First-principles data

| crystal | system | method | remark | result |
|---|---|---|---|---|
| BuPO3H2 adsorbed on amorphous SiO2 with 4.1 Si-CH3 per nm² | molecular adsorption, coverage 0.69 nm⁻² | r2SCAN+rVV10 | one small patch, and a learned potential made the glass | net Bader charge on the adsorbate -0.03 e; vacuum level shift on adsorption 0.01 eV |
| trimethylaluminium on clean Ru(10-10) | molecular adsorption, coverage 1.09 nm⁻² | r2SCAN+rVV10 | partly dissociated, with a bond stretched by over 18%; at best metastable, as a reacted form is lower in r2SCAN+rVV10 | net Bader charge on the adsorbate 0.53 e; work function change on adsorption -0.55 eV |
| CH(ads) on (Ni,Si)-terminated NiSi(111) (Si precoverage = 13.0 atoms/nm²) | surface cell area 1.16 nm² | rev-vdW-DF2 | - | net Bader charge on the adsorbate -1.84 e; work function change on adsorption -0.15 eV; highest harmonic wavenumber of the adsorbate 2983 cm-1 |
| EtSH adsorbed on hydroxylated monoclinic HfO2(-111), with 2.3 terminal OH and 2.3 bridging OH per nm² | molecular adsorption, coverage 0.76 nm⁻² | r2SCAN+rVV10 | - | net Bader charge on the adsorbate 0.04 e; vacuum level shift on adsorption -0.30 eV |
| AlH₂(ads) on Cu(111) | - | rev-vdW-DF2 | some starts fell apart, so it may be short-lived | net Bader charge on the adsorbate 0.63 e; work function change on adsorption (one adsorbate per 0.9 nm²) -0.03 eV; highest harmonic wavenumber of the adsorbate 1885 cm-1 |
| HCOOH on the bare rhodium (111) surface | molecular adsorption, coverage 1.01 nm⁻² | r2SCAN+rVV10 | at best metastable, as a reacted form is lower in r2SCAN+rVV10 | net Bader charge on the adsorbate -0.02 e; work function change on adsorption -0.68 eV |
| cyclo[CH2CH2CH2CH2CH] adsorbed on Si-terminated HfSi(210) (axes b < c < a) | - | rev-vdW-DF2 | - | net Bader charge on the adsorbate -0.67 e; work function change on adsorption (one adsorbate per 1.07 nm²) -0.81 eV; highest harmonic wavenumber of the adsorbate 3011 cm-1 |
| MoO(CH3)Cl adsorbed on Mo(110) | - | rev-vdW-DF2 | some starts fell apart, so it may be short-lived | net Bader charge on the adsorbate -1.54 e; work function change on adsorption (one adsorbate per 1.12 nm²) -0.49 eV; highest harmonic wavenumber of the adsorbate 2981 cm-1 |